DFT results

α-quartz-type SiO2(10-10) with a vicinal silanol density of 7.6 per nm², surface O atom (bonded to Si, and to Al of the adsorbate; accepting an H bond from O; 0.3 Å below the adsorbate-free surface's top heavy atom) beside the adsorbed product of the step O-H* + AlMe3 → O-AlMe2* + CH4, θ = 0.76 nm⁻² by r²SCAN+rVV10 (remark: the product may have lower forms) => O-Si bond distance 1.60 angstrom, O–Al bond length to the adsorbate 1.80 angstrom, accepted H-bond length (H···acceptor, O donor) 1.75 angstrom
zinc-blende SiGe [F-43m], P on Ge's site next to interstitial O, an ordered alloy, charge +1, Cs symmetry by PBEsol at r²SCAN's lattice => O-Si bond distance at the defect in the 64-site cell with one k-point 1.616 angstrom, average distance between the defect P and its 4 neighbouring Si atoms in a supercell of 64 lattice sites sampled at a single k-point 2.338 angstrom